Computed values

Sc3Ru3GaGe2 (P-62m), 99Ru Mössbauer spectrum
functional: r2SCAN
ruthenium isomer shift referenced to metallic ruthenium: -0.38 mm/s
eQV_zz(Ru): 0.51 mm/s
principal EFG component V_zz at the Ru site: 6.54 ×10²¹ V/m²
Ru-site field-gradient asymmetry parameter: 0.00